DFT results

PBEsol predicts that CsO₃Br (space group R3m, rhombohedral) has a hole effective mass (harmonic mean over directions) of 1.859 m0.
LDA predicts that AgCd (space group Pm-3m) has a DOS within ~0.2 eV of EF of 0.246 states/eV per atom and a ⟨vF⟩ of 15.70 10⁵ m/s.
PBEsol gives Mo₄YN₅ (space group P4/mmm, tetragonal) (-1.5% uniaxial strain along [001]) a DOS within ~0.2 eV of EF of 0.709 states/eV per atom, a ΔE vs. the undeformed cell of 2.910 meV/atom and a uniaxial normal stress (compression negative) of -3.074 GPa.
AM05 predicts that CdSnO3 (space group Pnma) has a cell volume per atom of 12 Å^3/atom.
r2SCAN gives CsAg2Cl3 (space group Cmcm) a ρ of 4.082 g cm⁻³, a ⟨dNN⟩ of 2.734 angstrom, a unit-cell parameter a of 9.922 angstrom, a lattice parameter b of 13.05 angstrom, a length of lattice vector c of 5.716 angstrom and a ⟨dNN⟩ (Ag site, 6-fold coordination) of 2.706 angstrom.
r2SCAN gives hexagonal NiTe a formation energy per atom of -0.2 eV per atom. In experiments on NiTe (P63/mmc), the formation enthalpy is -38 kJ/mol, or -0.197 eV/atom (298 K).
PBEsol predicts that Sn₃CuZr₅ (space group P6₃/mcm, hexagonal) (-1% uniaxial strain along [11-20]) has a cell volume per atom of 20 Å^3/atom.
PBEsol predicts that ScZnInC2 (space group P-4m2) has an electron band mass of 0.22 m0.